First-principles data

formula & case & method & remark & transition level above valence band of monolayer WS2 (+1/0) [eV] \\
\hline
an O dangling bond (backed by two Hf) near the interface of amorphous HfO2 on monolayer WS2 & 1.2 Å into the amorphous HfO2 from interface 2 & HISS & one site in one model; a metastable level in HSE06; the defect moves or rebonds away from this site; the same calculation in HSE06 missed its lab check & 0.58 \\